| crystal | symmetry | system | method | remark | result | experiment |
|---|---|---|---|---|---|---|
| BiAgK2 | Cmcm | neutral Ag_Bi defect, pure-element reservoirs, 32-atom supercell | PET-OMat-S (machine-learned potential) | - | ΔE_f 1.89 eV | - |
| ScInGa2O6 | R3 | Pb substituting for In, 1 in 4 | r2SCAN | - | M_tot per cell 1 μ_B; maximum local spin moment 0.210 μ_B | - |
| Ba4Pd8PN3Sb4 | I4mm | - | PBEsol | - | V/N 21.1 Å³/atom | - |
| D019 Ir3W | - | (0001) slab, 4.4 Å thick film | MACE-MPA-0 (machine-learned potential) | - | surface energy per unit area 2.61 J m⁻² | - |
| ordered Sc0.5Ga0.5N | Cm | neutral H_i defect, +1% biaxial (11-20) strain, 32-atom supercell, elemental reference states | r2SCAN | doubtful: it includes the strain energy of another functional's geometry | ΔE_f 1.47 eV | - |
| Ag4Sb4Se7S | R3m | - | r²SCAN+D3(BJ) | doubtful: it includes the strain energy of another functional's geometry | ΔH_f -0.22 eV atom⁻¹ | - |
| Nb2O5 | P21/m | sheet, 1 monolayer | PBE+D2 | - | ionization potential (IP) 9.28 eV | Nb2O5 (phase not stated): ionisation energy = 7.79 eV |
| MgPbSSe | R3m | (11-20) slab, 6.0 Å thick film | PBEsol | - | surface energy per unit area 0.62 J m⁻² | - |
| ordered W0.375Mo0.625N | Cm | Mn_W defect (site 1 of 3), 1/6 substitution | PBE | doubtful | cell length a 9.931 Å; unit-cell parameter b 5.719 Å; c 5.666 Å; mean distance between the dopant and its 6 nearest neighbours 2.139 Å; ΔV_atom/V_atom -1.200 % | - |
| TaCu3SeS3 | R3m | - | PET-OMAD-S+D3(BJ) (machine-learned potential) | - | K_0 47 GPa | - |
| InSbTeSe2 | - | sheet | PBEsol | doubtful | conduction band minimum below the vacuum level 4.54 eV | - |
| GaInSeTe | P3m1 | Sb_Te defect (next to 3 Ga), 1/8 substitution | LDA | doubtful: it includes the strain energy of another functional's geometry | energy of substitution 1.00 eV | - |